Computed values

With r2SCAN+D4, we obtain for Al₂H₂O₁₀Si₃ (space group P1, #1) an exfoliation energy normalised by in-plane area of 14.4 meV/Å². With DFT-r2SCAN, we obtain for Ge₂Hf₂NbTi (space group P4₂/mmc, #131) a density of 9.97 g/cm^3, an E_compound − E_competing phases of -7 meV atom⁻¹, a cohesive energy of the solid of 6.01 eV atom⁻¹ and an electronic DOS g(EF) of 0.65 per eV per atom.